{"compound": "RbLiH2Br2Cl2", "space_group": "C2", "system": "C2 ordered phase, 44% dissimilar pairs", "method": "vdW-DF-C09", "remark": "doubtful: it includes the strain energy of another functional's geometry", "relative energy vs. the C2 ordering with 67% heteroatomic pairs [meV atom⁻¹]": 11.23}